Calculated properties

crystal & symmetry & system & measured & theory & ΔEf [eV/atom] \\
\hline
rhombohedral MnGe2Te4 & R-3m & - & - & r2SCAN+rVV10 & -0.2 \\
tetragonal InSb & P4/nmm & - & InSb (zincblende, F-43m): formation enthalpy = -29.3 kJ/mol (298 K) & r2SCAN+rVV10 & 0.0 \\
cubic YZr3Ir2 & Fd-3m & - & - & r2SCAN & -0.6 \\
monoclinic ScMoO4 & C2/m & - & - & r2SCAN0 & -2.8 \\
V3Si & P42/n & - & V3Si (Pm-3n): formation enthalpy = -0.39028 eV/atom (298 K) & r2SCAN & -0.4 \\
orthorhombic ZnSiAsP & I2_12_12_1 & - & - & r2SCAN & -0.3 \\
trigonal Cu18Sc17MoO36 & P-3m1 & - & - & r2SCANh & -2.6 \\
monoclinic Sc5Ru & C2/m & spin-unpolarized & - & r2SCAN+rVV10 & -0.2 \\
CaNi3Zn2 & P6/mmm & - & - & r2SCAN & -0.3 \\
ordered inverse spinel Mn2TiO4 & - & - & formation enthalpy = -1750 kJ/mol (tetragonal, 298 K) & r2SCANh & -2.6 \\
triclinic Ag16GaAl15Se8S24 & P1 & - & - & r2SCANh & -0.9 \\
Zn2V3O8 & P63mc & - & - & r2SCAN+U & -2.2 \\
Mg6Ni16Si7 & Fm-3m & - & - & r2SCAN+rVV10 & -0.5 \\
trigonal Y8N & P-3m1 & spin-unpolarized & - & r2SCAN & -0.3 \\
orthorhombic Sc7Ga2Te2 & Imm2 & - & - & r2SCAN+rVV10 & -0.8 \\
HfNi2B2 & I4/mmm & - & - & r2SCAN & -0.7 \\